DFT results

Compound; System; Method; Remark; Mean bond distance of the stretching bonds [Å]
α-cristobalite SiO2(101) surface with 4.9 single silanol groups per nm²; band of the Si-O stretch of OH bonded to Si (2 modes per cell) at the reacting site after the step O-HfBr3* + NH3 → O-HfBr2(NH2)* + HBr (earlier: HfBr4 binds at O-H and loses Br as HBr), in-plane cell area of 1.6 nm²; rev-vdW-DF2; the product may have lower forms; 1.625